DFT results

According to DFT-r2SCAN, Sc2Zn3Ge (Fmmm) has a ΔEf of -0.53 eV atom⁻¹. At the r2SCAN+D3(BJ)-ATM level, ordered Zr0.6Ti0.4N (I4/mmm) shows a ΔEf of -1.94 eV atom⁻¹. At the DFT-HSE06 level, α-CdP2 shows a ΔEf of -0.18 eV atom⁻¹. At the PET-OMAD-S (machine-learned potential) level, BaZrWN4 (P21/m) shows a ΔEf of -1.04 eV atom⁻¹. At the r2SCAN+D3(BJ) level, 2H-YCuO2 (P63/mmc) (remark: doubtful: it includes the strain energy of another functional's geometry) shows a ΔEf of -2.60 eV atom⁻¹. According to MACE-MPA-0+D3(BJ) (machine-learned potential), ordered Ga0.5Al0.5Se0.5S0.5 (P-3m1) has a ΔEf of -0.70 eV atom⁻¹. According to SevenNet-l3i5 (machine-learned potential), Hf2Ni2Sn (P42/mnm) has a ΔEf of -0.59 eV atom⁻¹. At the r2SCAN+D3(BJ) level, Sc4InAl2N7 (R-3m) (remark: doubtful: it includes the strain energy of another functional's geometry) shows a ΔEf of -1.64 eV atom⁻¹. At the WC level, Ga7N4P3 (R3m) (remark: doubtful: it includes the strain energy of another functional's geometry) shows a ΔEf of -0.34 eV atom⁻¹. According to DFT-r2SCAN, Mg2Cu3P (P63/mmc) has a ΔEf of -0.26 eV atom⁻¹. At the DFT-PBEsol level, NiVO4 (C2/m) (remark: doubtful) shows a ΔEf of -1.68 eV atom⁻¹. At the DFT-r2SCAN level, Zr3NiLiCuAl3 (P-62c) shows a ΔEf of -0.43 eV atom⁻¹. According to DFT-PBEsol, Hf3Ag (Pm-3n) has a ΔEf of 0.01 eV atom⁻¹. Experiment gives Nb2C (α, orthorhombic) a formation enthalpy of -191.5 kJ/mol. According to PET-OMat-S (machine-learned potential), α-Nb2C (Pnma) has a ΔEf of -0.50 eV atom⁻¹. According to SevenNet-0 (machine-learned potential), ordered TiAuAl0.25In0.75 (Imm2) has a ΔEf of -0.37 eV atom⁻¹. At the DFT-r2SCAN level, HoMn2Si2 (I4/mmm) shows a ΔEf of -0.66 eV atom⁻¹.